First-principles data

| Formula | Space group | System | Theory | Result |
|---|---|---|---|---|
| monoclinic Cl3 Gd2 N1 | C2/c | - | DFT (PBE) | heat of formation -2.1 eV atom⁻¹ |
| monoclinic B1 H6 K1 Mg1 | Cm | - | hybrid DFT (HSE06) | heat of formation -0.3 eV atom⁻¹ |
| monoclinic trisodium antimonate | P2/c | - | r²SCAN+rVV10 | total magnetic moment per atom 0.0 Bohr magnetons per atom |
| orthorhombic ordered Ni$_2$Sn$_{0.5}$Ge$_{0.5}$ | Pmn2$_1$ | - | DFT (r2SCAN) | average volume per atom 13 Å3/atom |
| cubic cesium scandium indium bromide Cs$_2$ScInBr$_6$ | Fm$\bar{3}$m | - | r²SCAN+rVV10 | D$_{calc}$ 4.04 g/cm^3; cohesive energy (E$_{coh}$) 3.51 eV atom⁻¹ |
| tetragonal strontium gadolinium indium telluride Sr$_2$GdInTe$_4$ | I4/mmm | - | DFT (r2SCAN) | D$_{calc}$ 5.54 g/cm^3; signed distance to the hull of all other phases (positive above) 58 meV per atom; cohesive energy (E$_{coh}$) 3.93 eV atom⁻¹ |
| rhombohedral lithium metavanadate | R3c | - | DFT (r2SCAN) | average volume per atom 9 Å3/atom |
| NiIrPS3 | P21 | double counting: following, kelvin: 600 | PBEsol+DMFT at 600 K | magnetic-ion share of the DOS at whichever edge of that gap has the smaller share 0.0 % |
| rhombohedral B1 O3 Rh1 | R$\bar{3}$c | - | r²SCAN+U | heat of formation -1.8 eV atom⁻¹ |
| orthorhombic molybdenum manganese iron boride MoMn$_2$FeB | Cmcm | - | DFT (r2SCAN) | average volume per atom 12 Å3/atom |
| tetragonal cesium rubidium silver iodide Cs$_2$RbAgI$_4$ | I$\bar{4}$2m | - | r²SCAN+rVV10 | D$_{calc}$ 4.66 g/cm^3; signed distance to the hull of all other phases (positive above) 38 meV per atom; cohesive energy (E$_{coh}$) 2.79 eV atom⁻¹ |
| cubic Au1 P1 Si1 | P2$_1$3 | - | DFT (r2SCAN) | calculated energy band gap 1.1 eV |
| orthorhombic titanium tantalum nitride Ti$_2$TaN$_3$ | Immm | - | DFT (r2SCAN) | average volume per atom 10 Å3/atom |
| monoclinic rubidium barium vanadium selenide RbBaVSe$_4$ | P2$_1$/m | - | DFT (PBE) | average volume per atom 34 Å3/atom |
| tetragonal Mn-Rh-Hg compound Mn$_2$RhHg | I4/mmm | - | DFT (r2SCAN) | heat of formation -0.2 eV atom⁻¹ |
| (P3N3Br2Cl4)(Br2) | Cm | - | r²SCAN+D4 | calculated energy band gap 2.8 eV |